| formula | symmetry | case | expt. | method | result |
|---|---|---|---|---|---|
| Bi2GaSbTe6 | Cm | - | - | PBE+D3(BJ) | calculated band gap E_g 0.29 eV |
| LaY | P-6m2 | - | - | PBEsol | frequency of the lowest Γ-point optical mode (negative values denote imaginary frequencies) 54.08 1/cm |
| Fe3Ge | - | (111)-oriented film, ca. 8 Å thick, outermost iron exchanged for platinum | - | PBEsol | calculated band gap E_g 0.00 eV |
| h-MgO | P63/mmc | (10-10) slab, 18.1-Å-thick slab | bulk MgO (rock salt, Fm-3m): band gap = 7.7 eV | PBE | calculated minimum vertical band gap 3.161 eV |